Calculated properties

The (11-20) surface of AgCuAl2O4 (P-6m2) (7.3 Å film) was studied in DFT (PBE), where its ionisation energy equals 4.63 eV.
Within DFT (PBEsol), TiSn3S4Te3Se (Cm) (remark: doubtful) is found to have a cell volume per atom of 26.5 A^3/atom.